Simulation summary

Formula, Case, Theory, Remark, Result
a 5-atom In cluster on bare rutile TiO2(110), lowest flat-lying form, r2SCAN+rVV10, depends on the slab's thickness, shortest In-In distance within the cluster 3.16 Å; shortest distance to a surface O atom 2.31 Å; net Bader charge on the cluster 3.72 e; net Hirshfeld spin moment on the cluster 0.0 μB; adhesion energy against the free cluster frozen in this shape (positive if bound) 8.04 eV
3-atom In cluster adsorbed on Si(111) whose top Si atoms each carry one CH₃, most stable isomer not lying flat on the surface, r2SCAN+rVV10, -, shortest In-In distance within the cluster 2.91 Å; shortest distance to a surface H atom 3.09 Å; net Bader charge on the cluster 0.06 e; net Hirshfeld spin moment on the cluster 2.8 μB; adhesion energy against the free cluster frozen in this shape (positive if bound) 0.35 eV